* O_i in amorphous InGaZnO4 with a low mass density of 5.24 g/cm³, charge 0, as a peroxide ion, with O bonded to Ga at 1.91 Å, Ga at 1.95 Å, and O bonded to In at 2.17 Å: r²SCAN (remark: a learned potential made the glass) O-O bond length 1.493 Å, highest harmonic wavenumber of the defect's atoms, with the host held 857 cm-1, mean Bader charge of that O -0.71 e
* m-HfO2, Vac_{O}-Si_{Hf} pair, charge state -2, at the O site coordinated by 3 Hf at 2.04–2.14 Å: r²SCAN (remark: such values missed their lab check) initial-state O 1s binding-energy shift from the perfect crystal (one atom 2.0 Å from the defect's centre) 0.08 eV, initial-state O 1s binding-energy shift from the perfect crystal (one atom 2.2 Å from the defect's centre) -0.19 eV, initial-state O 1s binding-energy shift from the perfect crystal (one atom 2.9 Å from the defect's centre, the 3rd highest in value of 3 sorts there) -1.10 eV, initial-state O 1s binding-energy shift from the perfect crystal (one atom 2.9 Å from the defect's centre, the 2nd highest in value of 3 sorts there) -0.92 eV, initial-state O 1s binding-energy shift from the perfect crystal (one atom 2.9 Å from the defect's centre, the highest in value of 3 sorts there) -0.17 eV, initial-state O 1s binding-energy shift from the perfect crystal (one atom 3.0 Å from the defect's centre, the lower in value of 2 sorts there) -0.29 eV
* α-quartz SiO2, point defect Ag_{i}, total magnetic moment 1 μB for q = +2 and 0 μB for q = +1: DD-r²SCAN (remark: such values missed their lab check) relaxation energy (charge +2, from the geometry of charge +1) 1.31 eV, Huang Rhys factor (charge +2, from the geometry of charge +1) 31, effective phonon energy (charge +2, along the +2/+1 configuration coordinate) 35 meV, relaxation energy (charge +1, from the geometry of charge +2) 1.33 eV, Huang Rhys factor (charge +1, from the geometry of charge +2) 35, effective phonon energy (charge +1, along the +2/+1 configuration coordinate) 31 meV
* am-Ga2O3, O atom (bonded to 3 Ga; 3.47 Å from the defect) at an O vacancy holding two H (charge +2; as one H on metal and a hydroxyl; the missing O was bonded to 4 Ga; nearest metals Ga at 1.8 Å, Ga at 2.1 Å, Ga at 2.2 Å, Ga at 2.4 Å and Ga at 3.3 Å): HSE06 on r²SCAN geometries (remark: such values missed their lab check; a learned potential made the glass) quadrupole coupling C_Q of ¹⁷O 3.82 MHz
* BuSH adsorbed on Si(100)-(2×1), with one OH and one H on each dimer, and every OH on the same side of the row, coverage 0.85 per nm², intact: r²SCAN+rVV10 shortest hydrogen bond (S-H···O, from the adsorbate's H to the acceptor) 2.10 Å, largest change in S-C bond length on adsorption 0.010 Å
* Hhfac adsorbed on Ru(0001), Hhfac: hexafluoroacetylacetone (enol): RPBE//rev-vdW-DF2 (remark: the same calculation in rev-vdW-DF2 missed its lab check) adsorption energy (negative if bound) -0.12 eV, formation energy (against H2O(g), CH4(g), HF(g) and H2(g)) 11.21 eV
* clean molybdenum (110) surface, reaction PhNMe2 → C8H10N* + H* (by C-H scission; PhNMe2 = N,N-dimethylaniline), cell footprint 1.12 nm²: rev-vdW-DF2//r²SCAN+rVV10 (remark: not checked against measurements) reaction energy (from the separated reactants to the adsorbed products) -3.83 eV